DFT results

Task: estimate the HSE06-D3//r2SCAN+rVV10 result for HfI₄ on an amorphous SiO₂ surface with an Si-CH₃ density of 4.1 nm⁻² (coverage 0.69 per nm², intact) (remark: not checked against measurements; one small patch, and a learned potential made the glass; at best metastable, as a reacted form is lower in r2SCAN+rVV10).
Answer: adsorption energy (negative if bound) -1.20 eV

Task: estimate the RPBE result for CrB-type VB [Cmcm] (remark: not checked against measurements).
Answer: squared Drude plasma energy (along a) 11.4 eV², squared Drude plasma energy (along b) 18.6 eV² and squared Drude plasma energy (along c) 18.1 eV²